Calculated properties

| Compound | Space group | Case | Functional | Remark | Result |
|---|---|---|---|---|---|
| PbSnC2Si8 | #1 | - | AM05 | doubtful: it includes the strain energy of another functional's geometry | formation energy from the elements 0.31 eV/atom |
| Sc2MgSiO6 | #148 | - | PET-OMat-S (machine-learned potential) | - | GH 86.80 GPa; VRH Young's modulus 215.7 GPa; elastic stiffness constant C11 317.6 GPa; elastic stiffness constant C12 121.5 GPa; elastic stiffness constant C13 45.89 GPa; elastic stiffness constant C33 231.1 GPa |
| MnCoIrSn | Pmmm | - | DFT (r2SCAN) | doubtful: it relaxed to a cell whose proportions differ from the given one's by over 8%; without LO-TO splitting | highest-frequency Γ mode without LO–TO splitting 245 cm-1 |
| AuAgY2Ca2Te6 | #38 | (001) plane strained biaxially by +2% | DFT (r2SCAN) | - | d_max from Te to its first coordination shell 3.335 angstrom; strain perpendicular to the (001) plane -1.622 % |
| Zn3Co6SiGe2 | #65 | - | MACE-MPA-0 (machine-learned potential) | - | GH 71.41 GPa; VRH Young's modulus 189.7 GPa; maximum zone-centre vibrational frequency of the computational cell 314.2 cm-1; energy relative to the composition-weighted average of Co2ZnSi and Co2ZnGe in their P4/mmm forms 7.010 meV atom⁻¹; Voigt-Reuss-Hill Poisson ratio ν_VRH 0.328; longitudinal acoustic velocity (polycrystalline average) 5.703 km s⁻¹ |
| Nb3TaB3C | #8 | - | WC | - | calculated bandgap energy 0.00 eV |
| Na2LaInTe4 | P2/m | - | DFT (r2SCAN) | - | volume per atom 32.9 Å³/atom |
| Cs2KRbAu4Se4 | Imm2 | - | optB88-vdW | - | formation energy from the elements -0.79 eV/atom |
| ordered PtS0.5Se1.5 | #164 | - | rVV10 | - | volume per atom 21.2 Å³/atom |
| H2Hg2O3 | #164 | - | r2SCAN+D3(BJ) | without LO-TO splitting | highest-frequency Γ mode without LO–TO splitting 3748 cm-1 |
| ordered PdIn0.5Al0.5 | #123 | - | MACE-MPA-0 (machine-learned potential) | - | elastic stiffness constant C44 40.40 GPa; Voigt-Reuss-Hill Poisson ratio ν_VRH 0.369; longitudinal acoustic velocity (polycrystalline average) 4.270 km s⁻¹; polycrystalline shear wave velocity 1.943 km s⁻¹; elastic-constant Debye temperature TD 257.8 K |
| ReBi2CuO6 | #12 | - | DFT (PBEsol) | - | formation energy from the elements -1.13 eV/atom |